Relaxed structures from a DFT study of these cases:
- In on Si's site with added H near the interface of Si4O5N2 on Si(001)
- In on Si's site near the interface of Si4O5N2 on Si(001)

They can include metastable forms and reference structures, such as a clean host or a free molecule. Learned potentials proposed many of the starting structures, and made any amorphous part.

A periodic cell (H7InN22O54Si153, charge +2), relaxed in r2SCAN:
237
Lattice="11.5491 0 0 0 11.5491 0 -0.5436 -0.5228 28.8671" pbc="T T T"
O 10.91 7.293 0.169
O 0.391 11.348 0.313
O 3.305 11.329 0.339
Si 10.294 11.421 0.481
Si 2.194 3.553 0.638
Si 9.291 3.848 0.556
O 5.141 6.019 0.589
Si 4.572 7.535 0.639
Si 4.95 11.26 0.606
Si 5.196 3.276 0.807
Si 9.46 7.447 0.991
Si 2.269 7.588 0.992
Si 1.843 11.351 1.113
Si 9.552 1.791 1.805
O 5.548 8.072 1.834
Si 5.467 5.233 2.026
Si 1.787 5.528 2.014
Si 9.537 9.579 1.952
Si 5.488 1.459 2.135
Si 1.829 1.832 2.236
Si 9.37 5.518 2.224
Si 5.529 9.659 2.287
Si 1.81 9.409 2.374
Si 7.581 1.717 3.25
Si 11.344 1.858 3.394
Si 7.381 5.603 3.401
Si 11.398 5.557 3.407
Si 7.609 9.656 3.382
Si 3.639 5.549 3.489
Si 11.326 9.465 3.495
Si 3.694 1.717 3.616
Si 3.676 9.563 3.73
Si 7.48 3.649 4.712
Si 7.487 7.61 4.687
Si 7.573 -0.065 4.81
Si 11.374 3.705 4.841
Si 11.351 7.501 4.792
Si 11.356 11.449 4.776
Si 3.687 3.682 4.905
Si 3.691 7.503 4.862
Si 3.635 11.44 5.048
Si 9.402 3.7 6.112
Si 9.397 7.535 6.106
Si 1.656 -0.11 6.243
Si 9.465 -0.097 6.175
Si 1.737 3.678 6.218
Si 5.634 3.667 6.195
Si 1.726 7.533 6.166
Si 5.633 7.554 6.165
Si 5.653 11.429 6.212
Si 9.442 1.815 7.531
Si 5.632 5.621 7.527
Si 9.41 5.616 7.484
Si 1.704 9.472 7.517
Si 5.608 9.479 7.531
Si 9.434 9.482 7.476
Si 1.716 1.784 7.602
Si 5.611 1.77 7.581
Si 1.735 5.625 7.554
Si 3.669 1.758 8.913
Si 7.535 1.784 8.908
Si 11.336 1.803 8.919
Si 3.688 5.63 8.892
Si 7.538 5.616 8.896
Si 11.328 5.615 8.874
Si 3.643 9.496 8.851
Si 7.533 9.492 8.881
Si 11.339 9.488 8.871
Si 11.337 -0.136 10.246
Si 3.671 3.684 10.25
Si 3.652 7.593 10.221
Si 7.549 7.558 10.211
Si 11.336 7.563 10.201
Si 3.649 -0.169 10.264
Si 7.533 -0.136 10.262
Si -0.187 3.706 10.273
Si 7.509 3.695 10.258
Si 5.614 7.632 11.535
Si 1.708 -0.141 11.623
Si 5.587 -0.129 11.61
Si 9.426 3.643 11.6
Si 1.757 3.67 11.626
Si 5.584 3.703 11.622
Si 1.697 7.528 11.571
Si 9.452 7.59 11.607
Si 9.444 -0.164 11.658
Si 9.466 5.606 12.837
Si 5.531 5.719 12.846
Si 1.723 5.607 12.949
Si 1.602 9.444 12.897
Si 5.798 9.507 12.942
Si 1.727 1.762 13.042
Si 5.553 1.775 13.007
Si 9.431 1.75 13.027
Si 9.438 9.479 13.053
Si 7.505 5.763 14.056
Si -0.232 5.419 14.258
Si 3.667 5.773 14.296
In 3.689 9.796 14.289
Si -0.204 1.688 14.426
Si 7.478 1.712 14.368
Si 3.652 1.927 14.43
Si -0.187 9.395 14.402
Si 7.573 9.621 14.518
Si 7.327 3.834 15.288
Si -0.133 7.34 15.537
Si 7.513 7.543 15.593
Si 3.575 3.904 15.732
Si -0.186 -0.255 15.798
Si -0.288 3.578 15.833
Si 3.711 0.153 15.933
H 3.589 8.759 15.987
Si 7.607 -0.012 16.054
Si 3.7 7.249 16.155
Si 9.055 3.84 16.775
Si 5.633 4.405 16.807
Si 9.472 7.066 16.795
Si 5.832 6.734 17.014
Si 1.685 0.248 17.081
H 1.457 1.726 17.111
Si 1.643 4.323 17.107
Si 1.574 6.784 17.05
Si 5.572 -0.002 17.348
N 9.288 5.411 17.427
Si 9.686 -0.049 17.491
O 8.303 2.748 17.813
O 5.331 10.116 18.181
O 1.289 7.832 18.283
O 6.032 3.926 18.355
N 9.758 7.62 18.422
O 10.257 1.105 18.537
N 5.684 1.328 18.503
O 9.468 10.218 18.457
O 1.983 3.651 18.566
O 6.328 6.921 18.552
Si 6.911 2.592 18.664
Si 9.706 5.994 18.97
Si 1.841 -0.054 19.412
Si 9.385 8.927 19.435
O 11.148 5.447 19.469
O 3.396 8.66 19.527
Si 4.417 9.93 19.542
N 3.559 -0.109 19.633
Si 1.792 8.37 19.724
Si 4.547 1.306 19.844
Si 7.16 7.043 19.94
N 1.04 1.474 20.006
N 7.802 8.656 20.032
Si 10.861 1.313 20.058
Si 1.925 3.019 20.069
N 1.186 9.988 20.092
O 7.406 2.339 20.17
N 8.501 5.904 20.152
N 3.488 2.514 20.604
O 1.368 7.093 20.718
O 7.549 -0.305 20.815
Si 0.452 5.694 20.841
O 10.377 9.009 20.767
O 5.409 9.685 20.792
O 10.578 -0.022 20.916
O 10.133 2.497 20.897
O 1.331 4.288 20.986
H 6.152 6.824 20.976
Si 7.009 9.74 21.078
Si -0.116 10.189 21.206
Si 7.05 1.177 21.278
N 5.369 1.145 21.395
Si 9.023 5.629 21.762
N 10.755 5.855 22.047
H 2.9 0.52 22.119
Si 3.879 1.61 22.114
Si 9.256 2.662 22.279
O 8.622 4.144 22.256
O 8.013 1.629 22.494
O 8.106 6.692 22.572
O 7.303 9.267 22.613
O 0.517 10.379 22.695
Si 7.227 7.812 23.326
O 5.641 7.418 23.373
O 10.207 2.443 23.557
O 3.936 2.058 23.68
Si 10.966 6.157 23.734
H 1.258 4.718 23.756
O 10.803 7.742 24.08
Si 1.005 10.892 24.182
H 7.072 4.378 24.34
N 0.868 5.461 24.323
O 3.223 8.094 24.343
O 2.518 -0.077 24.384
O 9.652 5.529 24.473
O 0.066 0.56 24.664
Si 4.702 7.512 24.687
Si 3.574 1.035 24.932
Si 10.492 1.675 24.944
N 7.836 7.746 24.929
N 0.875 9.485 25.141
N 7.107 4.95 25.173
Si 8.384 6.082 25.32
Si 10.903 8.756 25.346
O 4.914 0.273 25.431
O 4.592 6.029 25.38
O 9.787 9.919 25.426
O 9.203 0.933 25.592
Si 2.195 8.505 25.55
N 5.378 8.621 25.82
O 10.988 2.8 25.981
Si 1.352 5.555 25.974
Si 7.06 8.832 26.036
N 7.274 10.554 26.024
O 3.022 1.938 26.159
Si 5.728 5.147 26.162
O 1.813 7.082 26.234
Si 8.9 11.025 26.224
O 2.474 4.471 26.411
Si 5.94 -0.078 26.649
O 10.872 7.923 26.73
O 2.956 9.386 26.665
N 5.093 3.671 26.791
Si 3.401 3.284 27.007
N 0.007 5.264 27.022
N 8.865 6.151 26.951
Si 4.454 9.106 27.164
O 6.502 1.297 27.306
Si -0.399 3.626 27.346
O 6.283 6.031 27.423
Si 10.454 6.516 27.426
O 7.447 8.384 27.559
O 9.23 11.025 27.824
Si 6.081 2.753 27.909
Si 7.616 6.796 27.941
N 5.102 10.543 27.882
O 0.715 2.827 28.198
O 4.381 7.901 28.225
O 9.895 3.604 28.336
O 7.424 3.456 28.477
H 1.195 7.324 28.513
N 3.189 2.982 28.733

A periodic cell (H7InN22O54Si153, charge -2), relaxed in r2SCAN:
237
Lattice="11.5491 0 0 0 11.5491 0 -0.5436 -0.5228 28.8671" pbc="T T T"
O 10.91 7.294 0.162
O 0.409 11.34 0.248
O 3.304 11.318 0.283
Si 10.317 11.416 0.491
Si 9.296 3.834 0.562
O 5.145 6.019 0.568
Si 4.568 7.529 0.632
Si 4.943 11.252 0.619
Si 2.203 3.559 0.656
Si 5.202 3.279 0.828
Si 9.466 7.451 1.013
Si 2.274 7.586 1.003
Si 1.849 11.348 1.091
Si 9.559 1.779 1.789
O 5.568 8.078 1.792
Si 5.471 5.235 2.022
Si 1.79 5.523 2.005
Si 9.553 9.588 1.951
Si 5.485 1.447 2.118
Si 1.836 1.82 2.207
Si 9.374 5.508 2.215
Si 5.538 9.661 2.268
Si 1.82 9.425 2.36
Si 7.582 1.717 3.228
Si 11.355 1.849 3.383
Si 7.382 5.607 3.396
Si 11.402 5.562 3.403
Si 7.616 9.652 3.372
Si 3.646 5.559 3.485
Si 11.342 9.455 3.499
Si 3.694 1.721 3.607
Si 3.692 9.562 3.718
Si 7.472 3.643 4.701
Si 7.495 7.609 4.691
Si 7.582 -0.063 4.798
Si 11.377 3.7 4.823
Si 11.35 7.496 4.798
Si 11.366 11.447 4.77
Si 3.689 3.683 4.893
Si 3.69 7.511 4.861
Si 3.645 11.445 5.033
Si 9.401 3.699 6.101
Si 9.403 7.53 6.117
Si 9.475 -0.105 6.171
Si 1.737 3.681 6.213
Si 5.631 3.675 6.196
Si 1.729 7.533 6.174
Si 5.635 7.555 6.168
Si 1.67 11.43 6.24
Si 5.658 11.428 6.207
Si 9.446 1.814 7.52
Si 5.63 5.622 7.528
Si 9.41 5.609 7.486
Si 1.705 9.47 7.521
Si 5.611 9.483 7.529
Si 9.436 9.479 7.475
Si 1.72 1.783 7.592
Si 5.614 1.773 7.574
Si 1.734 5.622 7.553
Si 3.672 1.754 8.912
Si 7.543 1.784 8.9
Si 11.342 1.799 8.917
Si 3.686 5.633 8.901
Si 7.535 5.618 8.902
Si 11.328 5.61 8.878
Si 3.645 9.493 8.858
Si 7.538 9.495 8.88
Si 11.341 9.487 8.877
Si 3.652 7.592 10.245
Si 7.545 7.565 10.224
Si 11.333 7.56 10.21
Si 3.651 -0.172 10.278
Si 7.534 -0.135 10.264
Si 11.336 -0.135 10.261
Si -0.183 3.702 10.282
Si 3.674 3.681 10.257
Si 7.511 3.69 10.26
Si 5.615 7.642 11.546
Si 1.709 -0.147 11.627
Si 5.596 -0.133 11.608
Si 9.426 3.642 11.605
Si 1.76 3.665 11.632
Si 5.588 3.698 11.623
Si 1.693 7.53 11.57
Si 9.45 7.596 11.607
Si 9.441 -0.163 11.665
Si 9.468 5.61 12.839
Si 5.538 5.717 12.845
Si 1.723 5.61 12.95
Si 1.6 9.44 12.914
Si 9.427 1.749 13.038
Si 1.731 1.755 13.049
Si 5.549 1.767 13.004
Si 5.794 9.519 12.971
Si 9.432 9.479 13.071
Si 7.505 5.761 14.062
Si -0.229 5.426 14.262
Si 3.671 5.767 14.297
In 3.678 9.784 14.274
Si -0.205 1.692 14.432
Si 7.47 1.716 14.373
Si 3.66 1.922 14.433
Si -0.195 9.397 14.389
Si 7.577 9.62 14.515
Si 7.324 3.835 15.3
Si -0.142 7.348 15.54
Si 7.501 7.543 15.599
Si 3.578 3.896 15.737
Si -0.198 -0.259 15.801
Si -0.288 3.586 15.836
Si 3.713 0.147 15.934
H 3.606 8.756 16.003
Si 7.607 -0.019 16.054
Si 3.691 7.245 16.156
Si 9.058 3.845 16.769
Si 5.629 4.406 16.808
Si 9.462 7.079 16.779
Si 5.823 6.725 17.005
Si 1.57 6.781 17.032
Si 1.682 0.255 17.062
H 1.439 1.727 17.146
Si 1.64 4.337 17.085
Si 5.574 -0.003 17.331
N 9.279 5.419 17.432
Si 9.674 -0.045 17.473
O 8.313 2.767 17.843
O 5.337 10.122 18.203
O 1.287 7.832 18.285
O 6.021 3.926 18.374
N 9.755 7.626 18.429
N 5.691 1.323 18.515
O 9.47 10.237 18.482
O 10.246 1.103 18.55
O 1.974 3.672 18.569
O 6.311 6.929 18.56
Si 6.911 2.599 18.661
Si 9.701 6 18.957
Si 1.835 -0.049 19.384
Si 9.384 8.933 19.429
O 11.137 5.447 19.481
Si 4.414 9.937 19.546
N 3.552 -0.106 19.649
O 3.393 8.666 19.554
Si 1.786 8.373 19.714
Si 4.546 1.307 19.834
Si 7.158 7.049 19.927
N 1.037 1.482 20.01
N 7.801 8.661 20.037
Si 10.858 1.315 20.053
Si 1.919 3.026 20.054
N 1.181 9.992 20.087
O 7.398 2.348 20.181
N 8.499 5.911 20.153
N 3.484 2.519 20.601
O 1.364 7.098 20.725
O 7.545 -0.301 20.832
Si 0.45 5.698 20.838
O 10.369 9.018 20.777
O 5.403 9.69 20.806
O 10.584 -0.009 20.936
O 10.131 2.498 20.905
O 1.33 4.293 20.995
H 6.167 6.831 20.982
Si 7.005 9.741 21.078
Si -0.115 10.194 21.198
Si 7.039 1.184 21.276
N 5.36 1.146 21.399
Si 9.022 5.634 21.754
N 10.753 5.855 22.049
H 2.886 0.526 22.118
Si 3.867 1.613 22.103
Si 9.249 2.664 22.279
O 8.621 4.15 22.258
O 8.001 1.637 22.498
O 8.111 6.693 22.576
O 7.3 9.268 22.616
O 0.525 10.376 22.69
Si 7.228 7.812 23.326
O 5.642 7.413 23.369
O 10.193 2.445 23.563
O 3.928 2.062 23.67
H 1.255 4.724 23.744
Si 10.963 6.158 23.733
O 10.803 7.745 24.072
Si 1.007 10.892 24.176
H 7.083 4.379 24.336
N 0.867 5.462 24.317
O 3.226 8.085 24.33
O 2.516 -0.071 24.381
O 9.651 5.534 24.474
O 0.063 0.56 24.648
Si 4.707 7.508 24.688
Si 3.577 1.041 24.932
Si 10.492 1.676 24.949
N 7.836 7.75 24.925
N 0.878 9.483 25.13
N 7.109 4.955 25.165
Si 8.384 6.088 25.327
Si 10.904 8.757 25.344
O 4.918 0.274 25.415
O 4.599 6.024 25.372
O 9.79 9.922 25.417
Si 2.199 8.503 25.54
O 9.208 0.927 25.593
N 5.377 8.623 25.81
O 11.003 2.798 25.976
Si 1.354 5.55 25.973
Si 7.057 8.834 26.035
N 7.273 10.555 26.011
O 3.024 1.947 26.149
Si 5.733 5.142 26.168
O 1.814 7.08 26.215
Si 8.9 11.019 26.237
O 2.483 4.47 26.388
O 2.964 9.394 26.635
Si 5.934 -0.081 26.652
O 10.877 7.917 26.718
N 5.099 3.669 26.784
N 8.869 6.16 26.948
Si 3.405 3.288 27.023
N 0.006 5.262 27.008
Si 4.454 9.104 27.166
O 6.496 1.3 27.286
Si -0.389 3.621 27.354
O 6.297 6.04 27.407
Si 10.458 6.514 27.432
O 7.449 8.385 27.55
O 9.228 11.008 27.822
Si 6.081 2.75 27.928
N 5.104 10.536 27.87
Si 7.626 6.8 27.958
O 0.744 2.84 28.181
O 4.359 7.872 28.184
O 9.894 3.593 28.316
O 7.444 3.451 28.441
H 1.209 7.317 28.516
N 3.199 2.988 28.726

A periodic cell (H7InN22O54Si153), relaxed in r2SCAN:
237
Lattice="11.5491 0 0 0 11.5491 0 -0.5436 -0.5228 28.8671" pbc="T T T"
O 10.904 7.299 0.17
O 3.294 11.325 0.31
O 0.386 11.352 0.289
Si 10.292 11.42 0.492
Si 9.29 3.847 0.568
O 5.133 6.027 0.58
Si 4.559 7.538 0.643
Si 4.936 11.254 0.618
Si 2.189 3.561 0.651
Si 5.192 3.285 0.825
Si 9.457 7.452 1.006
Si 2.26 7.595 1.003
Si 1.837 11.353 1.107
Si 9.549 1.79 1.8
O 5.539 8.073 1.832
Si 5.459 5.242 2.026
Si 1.78 5.532 2.006
Si 9.539 9.586 1.954
Si 5.473 1.454 2.126
Si 1.828 1.827 2.219
Si 9.363 5.519 2.225
Si 5.519 9.665 2.278
Si 1.806 9.427 2.368
Si 7.568 1.719 3.246
Si 11.344 1.859 3.394
Si 7.371 5.612 3.403
Si 11.394 5.564 3.412
Si 7.6 9.657 3.379
Si 3.634 5.564 3.491
Si 11.327 9.46 3.503
Si 3.684 1.723 3.619
Si 3.674 9.569 3.73
Si 7.47 3.65 4.705
Si 7.479 7.615 4.69
Si 7.564 -0.061 4.806
Si 11.371 3.705 4.833
Si 11.341 7.502 4.797
Si 11.349 11.453 4.77
Si 3.682 3.688 4.897
Si 3.681 7.515 4.861
Si 3.625 11.45 5.043
Si 9.395 3.704 6.108
Si 9.389 7.537 6.113
Si 1.65 -0.109 6.245
Si 9.46 -0.097 6.173
Si 1.732 3.683 6.219
Si 5.625 3.672 6.196
Si 1.719 7.536 6.173
Si 5.623 7.559 6.171
Si 5.641 11.431 6.212
Si 9.434 1.82 7.528
Si 5.631 5.625 7.533
Si 9.398 5.615 7.489
Si 1.689 9.476 7.522
Si 5.6 9.484 7.538
Si 9.424 9.485 7.483
Si 1.706 1.788 7.603
Si 5.606 1.774 7.582
Si 1.728 5.627 7.56
Si 3.661 1.758 8.917
Si 7.531 1.786 8.911
Si 11.329 1.807 8.923
Si 3.681 5.634 8.9
Si 7.53 5.618 8.908
Si 11.318 5.618 8.879
Si 3.63 9.5 8.856
Si 7.525 9.496 8.889
Si 11.33 9.49 8.88
Si 3.644 7.599 10.236
Si 7.538 7.563 10.227
Si 11.325 7.565 10.213
Si 3.64 -0.168 10.276
Si 7.525 -0.13 10.274
Si 11.327 -0.131 10.258
Si 3.666 3.686 10.257
Si 7.503 3.695 10.268
Si 11.352 3.709 10.282
Si 5.605 7.645 11.547
Si 1.698 -0.142 11.625
Si 5.583 -0.131 11.615
Si 9.418 3.647 11.612
Si 1.75 3.672 11.633
Si 5.577 3.703 11.631
Si 1.685 7.536 11.576
Si 9.443 7.596 11.615
Si 9.435 -0.162 11.668
Si 9.459 5.612 12.847
Si 5.529 5.725 12.851
Si 1.601 9.449 12.92
Si 1.719 1.762 13.049
Si 5.545 1.771 13.014
Si 9.424 1.752 13.039
Si 1.717 5.613 12.955
Si 5.786 9.516 12.975
Si 9.431 9.481 13.075
Si 7.499 5.769 14.062
Si -0.238 5.426 14.261
Si 3.663 5.773 14.297
In 3.678 9.792 14.284
Si -0.211 1.691 14.431
Si 7.468 1.717 14.373
Si 3.647 1.922 14.433
Si -0.196 9.403 14.391
Si 7.573 9.626 14.513
Si 7.322 3.839 15.295
Si -0.142 7.351 15.54
Si 7.507 7.552 15.601
Si 3.57 3.903 15.735
Si -0.196 -0.256 15.806
Si -0.296 3.583 15.837
Si 3.706 0.149 15.939
H 3.584 8.759 15.993
Si 7.601 -0.01 16.061
Si 3.693 7.25 16.157
Si 9.05 3.848 16.775
Si 5.624 4.41 16.808
Si 9.466 7.076 16.792
Si 5.824 6.737 17.012
Si 1.57 6.788 17.043
Si 1.68 0.254 17.074
H 1.454 1.732 17.127
Si 1.635 4.33 17.102
Si 5.567 0.004 17.342
N 9.282 5.419 17.433
Si 9.673 -0.045 17.483
O 8.301 2.762 17.828
O 5.328 10.124 18.193
O 1.287 7.83 18.289
O 6.02 3.932 18.365
N 9.754 7.628 18.429
O 10.247 1.107 18.543
N 5.681 1.332 18.512
O 9.461 10.23 18.471
O 1.975 3.667 18.573
O 6.316 6.926 18.559
Si 6.904 2.601 18.665
Si 9.701 6.001 18.968
Si 1.832 -0.048 19.4
Si 9.38 8.934 19.436
O 11.141 5.452 19.479
O 3.39 8.667 19.542
Si 4.411 9.938 19.546
N 3.55 -0.103 19.643
Si 1.785 8.375 19.724
Si 4.541 1.311 19.843
Si 7.155 7.049 19.938
N 1.032 1.482 20.01
N 7.796 8.661 20.037
Si 10.853 1.317 20.056
Si 1.916 3.025 20.067
N 1.179 9.993 20.093
O 7.396 2.349 20.177
N 8.497 5.911 20.156
N 3.481 2.52 20.608
O 1.363 7.1 20.727
O 7.542 -0.299 20.824
Si 0.446 5.7 20.845
O 10.368 9.018 20.776
O 5.401 9.692 20.801
O 10.574 -0.013 20.924
O 10.127 2.501 20.901
O 1.325 4.294 20.995
H 6.155 6.829 20.982
Si 7.002 9.744 21.081
Si -0.121 10.196 21.206
Si 7.04 1.185 21.279
N 5.36 1.15 21.4
Si 9.018 5.636 21.762
H 2.89 0.525 22.123
Si 3.869 1.615 22.113
N 10.749 5.86 22.053
Si 9.249 2.667 22.281
O 8.618 4.151 22.259
O 8.002 1.637 22.497
O 8.103 6.697 22.576
O 7.297 9.272 22.616
O 0.514 10.387 22.696
Si 7.223 7.816 23.331
O 5.637 7.42 23.375
O 10.196 2.446 23.561
O 3.927 2.066 23.679
Si 10.96 6.162 23.738
H 1.24 4.713 23.761
O 10.798 7.748 24.08
Si 1 10.899 24.185
H 7.072 4.383 24.343
N 0.862 5.464 24.324
O 3.22 8.093 24.339
O 2.511 -0.067 24.387
O 9.644 5.537 24.476
O 0.06 0.567 24.665
Si 4.699 7.513 24.692
Si 3.57 1.045 24.938
N 7.831 7.753 24.931
Si 10.484 1.68 24.952
N 0.872 9.489 25.138
N 7.103 4.957 25.174
Si 8.378 6.09 25.329
O 4.91 0.28 25.427
O 4.59 6.029 25.379
Si 10.898 8.762 25.35
O 9.783 9.925 25.425
Si 2.192 8.508 25.548
O 9.197 0.934 25.595
N 5.372 8.624 25.821
O 10.981 2.807 25.984
Si 1.347 5.557 25.978
Si 7.052 8.837 26.04
N 7.266 10.559 26.021
O 3.017 1.949 26.159
Si 5.725 5.148 26.171
O 1.807 7.086 26.226
Si 8.892 11.026 26.235
O 2.474 4.476 26.404
Si 5.929 -0.075 26.657
O 10.869 7.925 26.729
O 2.956 9.392 26.653
N 5.091 3.674 26.794
Si 3.397 3.292 27.023
N 0.002 5.268 27.02
N 8.862 6.161 26.954
Si 4.449 9.109 27.171
O 6.49 1.302 27.305
Si -0.4 3.629 27.356
O 6.285 6.04 27.419
Si 10.451 6.52 27.434
O 7.444 8.389 27.559
O 9.218 11.021 27.827
Si 6.076 2.757 27.927
N 5.097 10.544 27.881
Si 7.615 6.802 27.954
O 0.722 2.834 28.192
O 4.366 7.893 28.214
O 9.893 3.612 28.339
O 7.431 3.455 28.466
H 1.195 7.324 28.517
N 3.186 2.993 28.736

A periodic cell (H7InN22O54Si153, charge +1, net moment 1 μB), relaxed in r2SCAN:
237
Lattice="11.5491 0 0 0 11.5491 0 -0.5436 -0.5228 28.8671" pbc="T T T"
O 10.91 7.293 0.168
O 0.391 11.347 0.3
O 3.302 11.325 0.324
Si 10.296 11.418 0.485
Si 2.195 3.554 0.643
Si 9.293 3.845 0.56
O 5.14 6.021 0.584
Si 4.569 7.534 0.64
Si 4.946 11.254 0.61
Si 5.197 3.279 0.815
Si 9.462 7.447 0.997
Si 2.267 7.589 0.996
Si 1.843 11.35 1.109
Si 9.553 1.788 1.801
O 5.546 8.07 1.832
Si 5.466 5.236 2.026
Si 1.786 5.528 2.009
Si 9.541 9.58 1.951
Si 5.484 1.454 2.129
Si 1.831 1.827 2.227
Si 9.369 5.516 2.223
Si 5.527 9.66 2.281
Si 1.811 9.416 2.37
Si 7.578 1.716 3.247
Si 11.347 1.857 3.393
Si 7.379 5.606 3.401
Si 11.398 5.559 3.407
Si 7.608 9.655 3.379
Si 3.639 5.554 3.489
Si 11.329 9.461 3.497
Si 3.692 1.718 3.616
Si 3.677 9.564 3.729
Si 7.478 3.648 4.707
Si 7.486 7.611 4.687
Si 7.572 -0.065 4.806
Si 11.375 3.704 4.836
Si 11.349 7.5 4.793
Si 11.355 11.45 4.772
Si 3.688 3.682 4.9
Si 3.689 7.507 4.86
Si 3.633 11.443 5.045
Si 9.402 3.7 6.109
Si 9.396 7.535 6.108
Si 1.656 -0.111 6.242
Si 9.465 -0.099 6.173
Si 1.738 3.679 6.217
Si 5.633 3.668 6.194
Si 1.725 7.533 6.168
Si 5.631 7.555 6.167
Si 5.65 11.428 6.21
Si 9.441 1.816 7.528
Si 5.635 5.621 7.528
Si 9.408 5.614 7.484
Si 1.7 9.473 7.518
Si 5.607 9.48 7.533
Si 9.433 9.482 7.478
Si 1.714 1.784 7.601
Si 5.612 1.77 7.58
Si 1.735 5.624 7.555
Si 3.669 1.757 8.913
Si 7.536 1.783 8.909
Si 11.336 1.803 8.92
Si 3.688 5.63 8.894
Si 7.538 5.616 8.9
Si 11.326 5.615 8.875
Si 3.64 9.497 8.851
Si 7.533 9.493 8.883
Si 11.337 9.488 8.874
Si 3.652 7.594 10.226
Si 7.547 7.559 10.218
Si 11.334 7.562 10.205
Si 3.648 -0.17 10.268
Si 7.532 -0.135 10.267
Si 11.336 -0.135 10.25
Si -0.188 3.706 10.276
Si 3.672 3.683 10.252
Si 7.509 3.693 10.261
Si 5.613 7.637 11.539
Si 1.707 -0.143 11.622
Si 5.588 -0.131 11.611
Si 9.425 3.643 11.604
Si 1.758 3.669 11.628
Si 5.584 3.702 11.625
Si 1.694 7.529 11.571
Si 9.451 7.591 11.609
Si 9.443 -0.165 11.662
Si 9.466 5.607 12.841
Si 5.534 5.72 12.847
Si 1.606 9.444 12.906
Si 9.431 1.749 13.032
Si 1.727 1.76 13.044
Si 5.553 1.772 13.009
Si 1.724 5.608 12.951
Si 5.797 9.51 12.956
Si 9.439 9.478 13.062
Si 7.505 5.765 14.057
Si -0.231 5.421 14.258
Si 3.669 5.772 14.295
In 3.687 9.793 14.285
Si -0.203 1.688 14.427
Si 7.476 1.713 14.369
Si 3.653 1.924 14.429
Si -0.187 9.397 14.394
Si 7.577 9.622 14.513
Si 7.329 3.834 15.29
Si -0.135 7.343 15.537
Si 7.513 7.545 15.596
Si 3.577 3.902 15.732
Si -0.187 -0.257 15.801
Si -0.289 3.578 15.834
Si 3.714 0.15 15.934
H 3.591 8.758 15.988
Si 7.609 -0.012 16.056
Si 3.7 7.248 16.154
Si 9.056 3.842 16.773
Si 5.633 4.405 16.805
Si 9.472 7.069 16.791
Si 5.832 6.733 17.011
Si 1.576 6.784 17.044
Si 1.688 0.248 17.075
H 1.461 1.726 17.116
Si 1.643 4.324 17.102
Si 5.573 -0.001 17.343
N 9.289 5.412 17.429
Si 9.683 -0.05 17.485
O 8.306 2.752 17.819
O 5.333 10.118 18.185
O 1.292 7.829 18.284
O 6.03 3.926 18.358
N 9.76 7.621 18.424
O 10.255 1.103 18.538
N 5.686 1.328 18.506
O 9.468 10.221 18.462
O 1.982 3.657 18.567
O 6.325 6.922 18.554
Si 6.912 2.594 18.663
Si 9.707 5.995 18.967
Si 1.84 -0.053 19.404
Si 9.386 8.928 19.433
O 11.148 5.447 19.473
O 3.397 8.662 19.534
Si 4.417 9.932 19.543
N 3.558 -0.108 19.637
Si 1.792 8.371 19.722
Si 4.548 1.306 19.842
Si 7.16 7.044 19.936
N 1.04 1.476 20.005
N 7.802 8.656 20.032
Si 10.86 1.312 20.055
Si 1.924 3.02 20.066
N 1.186 9.988 20.09
O 7.405 2.342 20.173
N 8.502 5.905 20.152
N 3.488 2.515 20.605
O 1.368 7.094 20.721
O 7.549 -0.304 20.818
Si 0.452 5.695 20.841
O 10.376 9.011 20.77
O 5.408 9.686 20.795
O 10.58 -0.02 20.919
O 10.134 2.496 20.898
O 1.331 4.288 20.989
H 6.157 6.825 20.977
Si 7.009 9.74 21.078
Si -0.115 10.19 21.204
Si 7.048 1.179 21.277
N 5.368 1.145 21.396
Si 9.023 5.63 21.76
N 10.755 5.855 22.048
H 2.898 0.519 22.119
Si 3.876 1.61 22.112
Si 9.256 2.662 22.278
O 8.623 4.145 22.256
O 8.011 1.63 22.494
O 8.108 6.692 22.573
O 7.303 9.267 22.613
O 0.519 10.38 22.693
Si 7.228 7.811 23.326
O 5.641 7.416 23.372
O 10.204 2.443 23.558
O 3.934 2.059 23.678
Si 10.966 6.156 23.734
H 1.252 4.712 23.757
O 10.803 7.742 24.079
Si 1.005 10.893 24.181
H 7.075 4.378 24.339
N 0.868 5.459 24.321
O 3.224 8.091 24.34
O 2.517 -0.074 24.384
O 9.651 5.53 24.473
O 0.065 0.56 24.662
Si 4.703 7.51 24.688
Si 3.575 1.037 24.933
Si 10.49 1.675 24.946
N 7.836 7.747 24.928
N 0.876 9.484 25.138
N 7.108 4.951 25.171
Si 8.384 6.083 25.323
Si 10.903 8.756 25.347
O 4.915 0.273 25.427
O 4.594 6.027 25.378
O 9.788 9.919 25.424
Si 2.196 8.504 25.548
O 9.203 0.93 25.592
N 5.378 8.62 25.819
O 10.988 2.799 25.982
Si 1.353 5.553 25.974
Si 7.059 8.832 26.036
N 7.272 10.553 26.021
O 3.022 1.94 26.158
Si 5.729 5.145 26.164
O 1.812 7.081 26.228
Si 8.899 11.022 26.228
O 2.477 4.47 26.405
Si 5.937 -0.079 26.651
O 10.873 7.921 26.729
O 2.958 9.386 26.658
N 5.095 3.67 26.791
Si 3.402 3.285 27.014
N 0.007 5.263 27.019
N 8.866 6.153 26.951
Si 4.454 9.104 27.166
O 6.499 1.297 27.304
Si -0.397 3.625 27.35
O 6.287 6.032 27.419
Si 10.455 6.515 27.428
O 7.448 8.384 27.558
O 9.227 11.02 27.824
Si 6.081 2.753 27.916
Si 7.618 6.796 27.946
N 5.102 10.54 27.88
O 0.722 2.828 28.194
O 4.377 7.894 28.219
O 9.897 3.605 28.337
O 7.431 3.453 28.469
H 1.198 7.321 28.514
N 3.191 2.985 28.733
